Simulation summary

Calculations on an SnS-type monolayer of Ge2SSe (Ge and S above, Ge and Se below) (in a form with the polar displacement turned along the zigzag axis, on the polar form's lattice) with r2SCAN+rVV10 (remark: not checked against measurements; the gap closes away from the polar form, so it's sensitive to the k-mesh) yield an energy relative to the polar phase of 725.94 meV per 4-atom cell.

With GGA-PBEsol, we obtain for a single layer of SnS-type PbGeSSe with Ge and S in the upper sublayer and Pb and Se in the lower sublayer (in a form with no polar shift, on the polar form's lattice) (remark: not checked against measurements) an energy relative to the polar phase of 271.72 meV per 4-atom cell.

With HSE06 on r2SCAN+rVV10 geometries, we obtain for single-layer SnS-type Pb2SSe with upper Pb/S and lower Pb/Se atoms (in a form with no polar shift, on the polar form's lattice) (remark: not checked against measurements) an energy relative to the polar phase of 4.63 meV per 4-atom cell.

With r²SCAN, we obtain for single-layer SnTe with the SnS-type structure (in a form that is relaxed from a start with the two planes slid opposite ways, and the metals close together between the chalcogens, on the polar form's lattice) (remark: not checked against measurements) an energy relative to the polar phase of 131.56 meV per 4-atom cell.

With r²SCAN, we obtain for an SnS-type monolayer of SnSiSSe (Si and S above, Sn and Se below) (in a form with the polar displacement turned along the zigzag axis, on the polar form's lattice) (remark: not checked against measurements; the gap closes away from the polar form, so it's sensitive to the k-mesh) an energy relative to the polar phase of 1053.10 meV per 4-atom cell.

Calculations on single-layer PbTe with the SnS-type structure (in a form with no polar shift, on its own relaxed lattice) with r2SCAN+rVV10 (remark: not checked against measurements; it has no polar well) yield an energy relative to the polar phase of 0.00 meV per 4-atom cell.

With DFT-LDA, we obtain for single-layer SiSe with the SnS-type structure (in a form with the polar displacement along the diagonal, on its own relaxed lattice) (remark: not checked against measurements; the gap closes away from the polar form, so it's sensitive to the k-mesh; the gap closes, so it's sensitive to the k-mesh) an energy relative to the polar phase of 14.39 meV per 4-atom cell.

With r²SCAN, we obtain for single-layer SnSe with the SnS-type structure (at -4% biaxial strain, in a form that is relaxed from a start with the two planes slid opposite ways, and the metals close together between the chalcogens, on the polar form's lattice) (remark: not checked against measurements) an energy relative to the polar phase of 207.29 meV per 4-atom cell.

With r2SCAN+rVV10, we obtain for an SnS-type monolayer of SnSiS2 (Si and S above, Sn and S below) (second-lowest form kept from a search in a 2×2 cell, on the polar form's lattice, space group P1) (remark: not checked against measurements; the gap closes away from the polar form, so it's sensitive to the k-mesh; only roughly relaxed, and may have returned to the polar or another known form) an energy relative to the polar phase of -27.00 meV per 4-atom cell.

Calculations on one monolayer of SnGeS2 in the SnS structure type, oriented with Ge,S above and Sn,S below (in a form with no polar shift, on the polar form's lattice) with DFT-LDA (remark: not checked against measurements) yield an energy relative to the polar phase of 84.27 meV per 4-atom cell.

Calculations on single-layer SiS with the SnS-type structure (in a form with the polar displacement along the diagonal, on its own relaxed lattice) with r2SCAN+rVV10 (remark: not checked against measurements; the gap closes away from the polar form, so it's sensitive to the k-mesh; the gap closes, so it's sensitive to the k-mesh) yield an energy relative to the polar phase of 416.97 meV per 4-atom cell.

Calculations on single-layer PbSe with the SnS-type structure (in a form with no polar shift, on its own relaxed lattice) with r²SCAN (remark: not checked against measurements; it has no polar well) yield an energy relative to the polar phase of 0.00 meV per 4-atom cell.